Computed values

According to DFT (PBEsol), Mg2SSe (space group #166) (-0.5% isotropic strain within the (0001) plane) has a volume of 18.6 Å³/atom.
At the GFN1-xTB (tight binding) level, Al5P2As2Sb (space group R3m) (at 3 GPa) shows a volume of 21.2 Å³/atom.
According to BEEF-vdW, MgSc2Hf (space group Cmmm) has a volume of 23.3 Å³/atom.
At the vdW-DF3-opt2 level, CdCu3O4 (space group #160) shows a volume of 12.4 Å³/atom.